a-SiO2 terminated by OH at an areal density of 4.1 nm⁻², band of the rock of CH3 bonded to O (2 modes per cell) at the reacting site after the step O-H* + SiMe3(OMe) → O-SiMe2(OMe)* + CH4, in-plane cell area of 1.5 nm²
functional: r2SCAN+rVV10
remark: not checked against measurements; one small patch, and a learned potential made the glass; the product may have lower forms
infrared intensity (per cell, field normal to the surface): 0.6 km/mol

reaction SiH3CH3* → CH3* + SiH3* on Si-terminated CoSi2(111) precovered with 1.3 iPr-amd per nm², 1.49 nm² cell, iPr-amd: N,N'-diisopropylacetamidinate
functional: RPBE//rev-vdW-DF2
reverse activation barrier from the separately adsorbed products: 2.66 eV
energy of the transition state relative to the gas-phase reactant: 3.00 eV

nitrided SiO2 on 4H-SiC(11-20), Si atom (bonded to 4 O at 1.60 to 1.64 Å; 5.2 Å from the defect's centre; 3.5 Å into the amorphous SiO2 from the interface) at interstitial H (charge +1; at the interface) in a stack
functional: PBEsol ΔSCF on HSE06 geometries
remark: atoms' shifts narrowly missed their lab check; one small model of the interface; the frozen core made Si's shifts 12% too large in test molecules; includes this model's interface dipole
core-level Si 2p binding-energy shift (relative to the mean line inside the 4H-SiC without the defect): 3.05 eV
initial-state part of the Si 2p shift (relative to the mean line inside the 4H-SiC without the defect): 1.51 eV
final-state (screening) part of the Si 2p shift (relative to the mean line inside the 4H-SiC without the defect): 1.54 eV

wurtzite AlN (P6_3mc, hexagonal), chromium on the aluminum site (Cr_Al), μ_tot(q = +1) = 2 μB, μ_tot(q = 0) = 3 μB
functional: HSE
transition level above valence band (+1/0): 2.48 eV
transition level below conduction band (+1/0): 3.11 eV

zinc-blende ZnSe (F-43m, cubic), molybdenum on the zinc site (Mo_Zn)
functional: HSE
distance from the Mo atom to its nearest neighbour, Se (charge +2): 2.44 Å
displacement of the Mo atom from the lattice site (charge +2): 0.07 Å

MgO (Fm-3m), Al on Mg's site next to interstitial H, charge 0, Cs symmetry
functional: HSE06 at r2SCAN's lattice
mean distance from H to 3 Mg neighbours (for the defect's H, 78-site cell, one k-point): 1.751 Å
bond length Al-O (the shortest at the defect, 78-site cell, one k-point): 1.792 Å

monoclinic ZrO2 (P21/c), Nb on Zr's site next to interstitial F, charge 0, atom: Nb with 7 O at 1.92 to 2.30 Å, part of the defect
functional: PBEsol ΔSCF on r2SCAN geometries
remark: such values missed their lab check, which had only other elements
core-level Nb 3d binding-energy shift (relative to Nb on Zr's site at charge +1): -0.28 eV

single-layer WS2 on top of polar single-layer α-In2Se3, √7×√7 on 2×2 cells, rotated by 19°, the polar layer strained to fit, the polar layer's dipole away from WS2, which lies on its sixfold side
functional: rev-vdW-DF2 with spin-orbit coupling
remark: not checked against measurements; rough, as the gap is nearly or fully closed
valence band maximum relative to the vacuum above (at K in the supercell's folded zone): -5.730 eV
share of the valence band maximum on layer 1 from the bottom: 0.00 %
share of the valence band maximum on layer 2 from the bottom: 100 %
conduction band minimum relative to the vacuum above (at Γ in the supercell's folded zone): -5.664 eV
share of the conduction band minimum on layer 1 from the bottom: 75 %
share of the conduction band minimum on layer 2 from the bottom: 25 %

aqueous-phase scission of the Si-O linkage by HF in the Si(CH3)(OH)2-OSiH3 cluster representing a low-κ SiCOH dielectric, 1 M etchant, no further explicit water, associative path
functional: DLPNO-CCSD(T)/CBS//B3LYP-D4 plus ωB97M-V/SMD solvation
remark: this method missed its lab check
Gibbs energy barrier at 25 °C (largest rise from the reactants or any minimum reached first): 108.1 kJ/mol
log10 of the Eyring rate per bond in s⁻¹ (25 °C, 1 mol/L of etchant): -6.1

Si–O bond-breaking step in the wet etching of SiO2 (modeled by the Si(OSiH3)3-OSiH3 cluster) by aqueous HF with HCl, 3 additional explicit water molecules, 1 M preassociated etchant, associative pathway
functional: PBE0-D3(BJ)/SMD//B3LYP-D4
remark: this method missed its lab check; the change with temperature is unreliable
log10 of the Eyring rate per bond in s⁻¹ (80 °C, 1 mol/L of preassociated etchant): -0.4

amorphous In-Zn mixed oxide with a molar In-to-Zn ratio of 2:1, In atom (with a share of the trapped electrons; neighbours O at 2.18, 2.19, 2.24 and 2.33 Å; nearest metal In at 3.14 Å; 2.86 Å from the defect) at interstitial H (charge -1; as a hydroxyl; nearest metals Zn at 2.3 Å, In at 2.5 Å, In at 2.7 Å, In at 2.8 Å and In at 2.9 Å)
functional: r2SCAN ΔSCF
remark: not checked against measurements; a learned potential made the glass; it may ionize in a larger cell; metals trap two of the electrons, and in HSE06 such forms are almost never as stable as charge +1; without the cell's charged background, about 0.2 eV higher per unit of positive charge
core-level In 3d binding-energy shift (relative to its element's mean in the defect-free film): -0.13 eV

gaseous FeF(CO)4, name: tetracarbonylfluoroiron
functional: binary-encounter-Bethe (BEB) theory on G0W0 levels//ωB97X-D3(BJ)
remark: not checked against measurements
electron-impact ionization rate coefficient (Maxwellian electrons, kT = 2 eV): 3e-16 m³/s
electron-impact ionization rate coefficient (Maxwellian electrons, kT = 3 eV): 2.3e-15 m³/s
electron-impact ionization rate coefficient (Maxwellian electrons, kT = 5 eV): 1.5e-14 m³/s
electron-impact ionization rate coefficient (Maxwellian electrons, kT = 10 eV): 9e-14 m³/s